| compound | space group | case | experiment | theory | remark | net magnetic moment μ [Bohr magnetons per atom] |
|---|---|---|---|---|---|---|
| Ba2RuSnO6 | Fm-3m | - | - | DFT-PBE | - | 0.22 |
| cobalt monoaluminide | C2/m | (001) surface, film 3.9 angstroms in thickness | - | DFT-PBEsol | doubtful | 0.20 |
| Pt2Mo-type Ni2V | - | (010) surface, film 5.3 angstroms in thickness | - | DFT-r2SCAN | - | 0.59 |
| NiAs-type chromium(II) telluride | - | - | saturation moment per atom = 1.2 μB (extrapolated to 0 K) | DFT-r2SCAN | - | 1.95 |